Within PET-OMat-S (machine-learned potential), SnWTe8 in P422, No. 89 is found to have an elastic stiffness constant C44 of 1.93 GPa.
Zr2WC3 in I4/mmm was studied in MACE-MPA-0 (machine-learned potential), where its elastic stiffness constant C44 equals 181.7 GPa.
Mo2Cu in P-3m1, No. 164 was studied in EAM (force field), where its elastic stiffness constant C44 equals 37.33 GPa, its Voigt-Reuss-Hill Poisson ratio ν_VRH equals 0.356, its longitudinal acoustic velocity (polycrystalline average) equals 4.317 km/s, its polycrystalline transverse sound velocity equals 2.040 km/s and its elastic-constant Debye temperature TD equals 271.0 K.
TaNbCo6 in P4/mmm was studied in MACE-MPA-0 (machine-learned potential), where its elastic stiffness constant C44 equals 147.1 GPa.
Within PET-MAD-S 1.6 (machine-learned potential), ReMoO6 in P4/mmm, No. 123 is found to have an elastic stiffness constant C44 of 65.27 GPa.
Within PET-OMat-S (machine-learned potential), Ag2CuSn in P3m1, No. 156 is found to have an elastic stiffness constant C44 of 10.61 GPa, a Voigt-Reuss-Hill Poisson ratio ν_VRH of 0.439, a longitudinal acoustic velocity (polycrystalline average) of 3.139 km/s, a polycrystalline transverse sound velocity of 1.037 km/s and an elastic-constant Debye temperature TD of 132.6 K.
Within PET-OMat-S (machine-learned potential), Al2PAs in R3m, No. 160 is found to have an elastic stiffness constant C44 of 37.72 GPa, a Voigt-Reuss-Hill Poisson ratio ν_VRH of 0.257, a hardness (Vickers, empirical estimate) of 6.440 GPa, a longitudinal acoustic velocity (polycrystalline average) of 6.603 km/s, a polycrystalline transverse sound velocity of 3.774 km/s and an elastic-constant Debye temperature TD of 444.5 K.
Within PET-MAD-S 1.6 (machine-learned potential), InGaPAs in P3m1, No. 156 is found to have an elastic stiffness constant C44 of 28.67 GPa, a Voigt-Reuss-Hill Poisson ratio ν_VRH of 0.276, a hardness (Vickers, empirical estimate) of 5.142 GPa, a longitudinal acoustic velocity (polycrystalline average) of 4.700 km/s, a polycrystalline transverse sound velocity of 2.616 km/s and an elastic-constant Debye temperature TD of 299.7 K.